Ga-Zn-O in the amorphous phase (Ga:Zn at. ratio 2:1), O atom (bonded to 2 Ga and 2 Zn at 1.86 to 2.14 Å), sample 5, generated by quenching, no defect introduced / r2SCAN with semicore states (remark: such values missed their lab check; a learned potential made the glass) / ¹⁷O quadrupole coupling C_Q (eQV_zz/h) 1.79 MHz